hexagonal ZrCo₃B₂ (No. 191) / r2SCAN+rVV10 / density: 7.95 g/cm³ / energy above competing phases: 54 meV/atom / cohesive energy: 6.08 eV/atom / states at Fermi level: 0.49 per eV per atom
tetragonal LiCuIn₂Te₄ (No. 82) / r2SCAN+rVV10 / lattice thermal conductivity along a at 300 K by the Boltzmann equation in r2SCAN: 5.46 W/(m K) / lattice thermal conductivity along b at 300 K by the Boltzmann equation in r2SCAN: 5.46 W/(m K) / lattice thermal conductivity along c at 300 K by the Boltzmann equation in r2SCAN: 5.45 W/(m K) / free path beyond which half of the heat is carried at 300 K by the Boltzmann equation in r2SCAN: 143.6 nm / mean lattice thermal conductivity with one isotope of each element at 300 K by the Boltzmann equation in r2SCAN: 5.53 W/(m K) / share of the heat-carrying phonons' scattering that is by four-phonon collisions at 300 K by the Boltzmann equation in r2SCAN: 21.5 %